A F(i)-Zr(Hf) pair in monoclinic hafnium oxide (P21/c) (charge -1) was studied in r2SCAN meta-GGA (remark: such values missed their lab check, which had only other elements), where its initial-state Hf 4f BE shift vs. pristine bulk (one atom, 2.8 Å from defect center) equals -0.02 eV, its initial-state Hf 4f BE shift vs. pristine bulk (one atom, 3.2 Å from defect center) equals -0.13 eV, its initial-state Hf 4f BE shift vs. pristine bulk (one atom, 3.6 Å from defect center) equals -0.27 eV and its initial-state Hf 4f BE shift vs. pristine bulk (one atom, 5.4 Å from defect center) equals -0.28 eV.